formula, space group, case, method, remark, result
hexagonal gallium nitride (GaN), No. 186, "lattice Ga atom given an initial recoil energy, wurtzite, coordinated by 4 N, 192-atom supercell at 0 K, recoil direction about 3° from [10-10] and 59° from the direction to a bonded neighbor, impact parameter 0.6 Å with the N atom 3.7 Å ahead, single trajectory at a recoil energy of 51.4 eV", r2SCAN molecular dynamics, -, time of the highest potential energy 104.9 fs; distance of the struck atom from its site (at the highest potential energy) 4.69 Å; closest Ga-Ga approach in the cell 1.73 Å; closest Ga-N approach in the cell 1.44 Å; closest N-N approach in the cell 1.30 Å
IGZO (InGaZnO4), -, "lattice O atom given an initial recoil energy, layered, Ga/Zn-ordered structure, axes b < a < c, bonded to 3 In and 1 Zn, 182-atom cell at 0 K, kicked about 3° off [010], 43° from pointing at a bonded neighbour, on a line that passes 0.2 Å from the O atom 3.3 Å ahead, one trajectory after a recoil of 14.3 eV", r2SCAN molecular dynamics, "may be off, as a trajectory didn't conserve energy well", time of the highest potential energy 104.8 fs; distance of the struck atom from its site (at the highest potential energy) 3.81 Å; closest Ga-Ga approach in the cell 2.92 Å; closest Ga-In approach in the cell 3.26 Å; closest Ga-O approach in the cell 1.56 Å; closest Ga-Zn approach in the cell 2.90 Å
aluminium fluoride (AlF3), -, "lattice Al atom given an initial recoil energy, α-AlF3, CN = 6 (F), 176 atoms, 0 K, knock-on along the Miller–Bravais direction [1 -0.14 -0.86 -0.18], 22° from the closest bond, miss distance 0.5 Å to the F atom 4.1 Å in front, one MD run with 56.3 eV PKA energy", r2SCAN molecular dynamics, -, time of the highest potential energy 78.7 fs; distance of the struck atom from its site (at the highest potential energy) 3.94 Å; closest Al-Al approach in the cell 2.31 Å; closest Al-F approach in the cell 1.10 Å; closest F-F approach in the cell 1.31 Å